Calculations on Ba6SiGeO10 in I-42m with DFT (PBE) (remark: doubtful: it includes the strain energy of another functional's geometry) yield a ΔE_mix vs. I4/mcm Ba3GeO5 and I4/mcm Ba3SiO5 of 2.716 meV atom⁻¹.